formula & symmetry & case & theory & result \\
\hline
SnSeO$_5$ & C2/c & - & PET-OMat-S (machine-learned potential) & atomic volume 15.0 Å³ per atom \\
HgCu5 & P4/mmm & - & RPA@r2SCAN & relative total energy (P$\bar{6}$2m phase taken as zero) 2.68 meV/atom \\
Cu$_5$Zn$_4$In & P4/mmm & - & r2SCAN & DOS within ~0.2 eV of E$_F$ 0.220 states/eV per atom \\
MoRhCu4 & F-43m & - & PBEsol & atomic volume 12.2 Å³ per atom \\
Pb$_3$ZrTiRuO$_9$ & Amm2 & - & MACE-MPA-0 (machine-learned potential) & atomic volume 13.7 Å³ per atom \\
NbNi$_2$Rh$_3$Al$_2$ & P3m1 & at the lattice parameters of NbNi$_2$Cu$_3$Al$_2$ & PBEsol & calculated bandgap 0.00 eV \\
NbCo7 & Fm-3m & - & PBEsol & unit-cell parameter a 7.096 angstrom; calculated density 9.396 g/cc; mean NN distance 2.509 angstrom \\
Be2AlGaSi2N6 & P1 & - & PBEsol & calculated bandgap 4.50 eV \\
Eu$_2$AgAuAs$_2$ & P$\bar{6}$m2 & uniaxial [1$\bar{1}$00] strain of +3% & MACE-MPA-0 (machine-learned potential) & strain energy per atom 4.736 meV/atom; uniaxial stress (tension positive) 2.041 GPa \\
BaScTi2O6 & P4/mmm & - & r2SCAN & calculated density 5.215 g/cc; mean NN distance 2.082 angstrom; unit-cell parameter a 3.921 angstrom; c lattice constant 7.746 angstrom; ⟨d⟩ from the Sc site to its 12 NNs 2.664 angstrom \\
half-Heusler TiPtGe & - & uniaxial [110] strain of -0.75% & DD-RSH-CAM & calculated bandgap 1.38 eV \\
La2P & I4/mmm & -1.5% biaxial strain in the (001) plane & LDA & DOS within ~0.2 eV of E$_F$ 1.149 states/eV per atom; strain energy per atom 5.152 meV/atom; avg. in-plane stress (+ = tension) -2.199 GPa \\
ordered PbS0.25Se0.25Te0.5 & Imm2 & - & PBEsol & atomic volume 30.4 Å³ per atom \\
CoIn$_2$TiO$_6$ & R3 & under biaxial strain of +2.25% in the (0001) plane & HSE06 & calculated bandgap 0.00 eV \\
Nb$_7$Ni & R$\bar{3}$m & uniaxial [11$\bar{2}$0] strain of +1% & HSE06 & atomic volume 17.0 Å³ per atom \\
Mg$_3$HfCo$_8$ & P3m1 & - & MACE-MPA-0 (machine-learned potential) & lowest zone-centre optic mode frequency (negative when imaginary) 85.44 cm⁻¹ \\